First-principles data

Crystal	Space group	System	Method	Remark	Total spin magnetic moment of the cell [μ_B]	Largest local magnetic moment (spin contribution) [μ_B]
Li7TaO6 (lithium tantalum oxide)	R3	germanium on the lithium site (site 1 of 3), 1 out of 14	DD-RSH-CAM	-	1	0.713
chromium gallium carbide MAX phase	-	lead on the gallium site, x_Pb = 25%	DFT-PBEsol	doubtful	0.759	0.346